First-principles data

reaction Ru(CH2CHCHCH2)(PhEt)* → Ru(CH2CHCHCH2)* + PhEt* on Ru(0001) precovered with 1.3 PhEt per nm², 1.59 nm² cell, PhEt: ethylbenzene by rev-vdW-DF2 (remark: an earlier saddle may be higher) -> zero-point correction to the forward barrier -0.01 eV
vacant O site near the junction of GeO2 with the (001) surface of Ge, 0.6 Å into the amorphous GeO2 from interface 1, total charge 0, reaction: among the atoms of Ge-Ge + NH3, a step that breaks N-H and forms Ge-H by r2SCAN meta-GGA (remark: one path at one site in one model; a more direct path may be much lower; an end point may not be fully relaxed; the path dips below its start; only H's modes are counted; not checked against measurements) -> zero-point correction to the forward barrier (with hydrogen) -0.183 eV, zero-point correction to the forward barrier (with deuterium) -0.129 eV, zero-point correction to the reverse barrier (with hydrogen) -0.084 eV, zero-point correction to the reverse barrier (with deuterium) -0.060 eV, zero-point correction to the reaction energy (with hydrogen) -0.098 eV, zero-point correction to the reaction energy (with deuterium) -0.069 eV